GeSi$_{2}$ (Pmna), neutral $\mathrm{V_{Si}}$ center (next to 1 Ge and 3 Si), Si-rich case, periodic cell with 24 atoms
functional: DFT-PBEsol
energy of formation: 2.41 eV

MgHf$_{2}$C (R-3m), $\mathrm{B_{C}}$ center, site fraction 1/13
functional: DFT-PBEsol
remark: doubtful
substitution energy: 0.97 eV

Cs$_{2}$CuAuCl$_{2}$Br$_{4}$ (I4/mmm), (100) facet, thickness t = 11.2 Å
functional: DFT-HSE06
ionisation energy: 6.42 eV

CsRb$_{3}$Cd$_{2}$Sn$_{2}$Te$_{8}$ (P222)
functional: PET-MAD-S 1.6+D3(BJ) (machine-learned potential)
aggregate shear-wave velocity V$_{S}$: 1.521 km/s
θ$_{D}$^el: 151.3 K

Ni$_{2}$Cu$_{4}$Al (R3m), $\mathrm{Cd_{Cu}}$ center (site 2 of 4), dopant: Cd, 6.25%
functional: DFT-PBEsol
N(E) within ~0.4 eV of E$_{F}$: 0.728 states/eV per atom
near-E$_{F}$ spin polarization: -6.48 %
total magnetization of the cell: 0.532 Bohr magnetons
largest on-site spin moment: 0.144 Bohr magnetons

CeNiAs (P-6m2), neutral Ce vacancy, 24-atom cell, from the pure elements
functional: vdW-DF-cx
remark: doubtful: it includes the strain energy of another functional's geometry
energy of formation: 3.76 eV

L12 FePd3 (Pm-3m)
functional: r²SCAN+rVV10
N(E) within ~0.4 eV of E$_{F}$: 0.719 states/eV per atom
near-E$_{F}$ spin polarization: -42.68 %
largest on-site spin moment: 3.585 Bohr magnetons
experimental value: ordered moment = 3.1 μB (Cu3Au type, for Fe, atomically ordered, neutron diffraction)

hexagonal MnCoGe (P63/mmc)
functional: PBEsol+DMFT
largest long-lived d-shell local moment in the paramagnetic state: 3.138 Bohr magnetons
max. instantaneous d moment: 3.380 Bohr magnetons